(0 1 0) HfCu₂Tl₂S₄ surface (C2/m, no. 12), 7.4 Å film / HSE06 / electron affinity 3.3 eV